Calculated properties

formula  system  functional  remark  result
(110) SrTiO3/SrHfO3 perovskite SL  bilayer period of 1 + 3 cation planes, mechanically free, symmetry P21  r²SCAN+rVV10  not checked against measurements  mean bond distance around Sr 2.703 Å; shortest Sr bond length 2.506 Å; effective number of nearest neighbors around Sr 8.9; maximum displacement of strontium atoms from their ideal sites 0.24 Å; mean bond distance around Ti 1.943 Å; shortest Ti bond length 1.829 Å
8-formula-unit SrZrO3 perovskite supercell with 1 Na substituted for Sr and 1 F for O  unstressed, most stable arrangement identified, Pm space group  r²SCAN+rVV10  not checked against measurements  mean bond distance around Sr 2.660 Å; shortest Sr bond length 2.483 Å; effective number of nearest neighbors around Sr 7.8; maximum displacement of strontium atoms from their ideal sites 0.26 Å; mean bond distance around Na 2.592 Å; shortest Na bond length 2.411 Å